formula	case	method	¹⁴N A-tensor eigenvalue of smallest magnitude [MHz]	¹⁴N principal hyperfine coupling constant (middle by magnitude) [MHz]	¹⁴N HFC tensor principal value of greatest magnitude [MHz]	core contribution to A_iso(¹⁴N) [MHz]
aluminum nitride AlN	titanium–silicon complex (Ti_{Al}–Si_{Al}), charge 0, spin 1, about C1 symmetry, nucleus: N with 3 Al at 1.84 to 1.85 Å and 1 Ti at 2.18 Å, 2.18 Å from the atom with the most spin	HSE06	-1.97	-2.49	-2.98	-0.04